compound	symmetry	system	method	volume [Å³/atom]
Cu2SSe	No. 156	ε_biax = +1% in the (0001) plane	DFT-LDA	17.8